First-principles data

At the DFT-LDA level, ordered TiSe0.5STe0.5 (P3m1) shows a N(E) within ~0.4 eV of EF of 0.618 states/eV per atom and an alloy formation enthalpy from the P3m1 parent compounds Ti2Se3Te and Ti2S3Te of -11.10 meV atom⁻¹. At the GGA-PBEsol level, AlCNbTi (P-3m1) shows a calculated Eg of 0.0 eV. According to GGA-PBEsol, O substituting for N (site 2 of 2) in β-Si3N4 (P63/m) (1 in 16) has an a-axis length of 7.580 angstrom, a lattice parameter c of 2.968 angstrom, an average distance from the impurity site to the 3 nearest atoms of 1.802 angstrom and an atomic volume change ΔΩ/Ω0 of 0.647 %. At the GGA-PBEsol level, a (010) film of Be3O4Zn (thickness ≈ 10 Å, indices referred to the ordered cell, S substituted for the outermost O) shows a work function Φ of 4.8 eV.